First-principles data

At the r2SCAN meta-GGA level, In2Rh3O8 (space group C2/m) shows a minimum Rh–O interatomic distance of 1.99 Å and a minimum In–O interatomic distance of 2.11 Å. According to r2SCAN meta-GGA, Sr2MnO3S (space group P4/nmm) has a minimum Mn–O interatomic distance of 1.88 Å, a minimum Mn–S interatomic distance of 2.48 Å and a minimum Sr–O interatomic distance of 2.48 Å.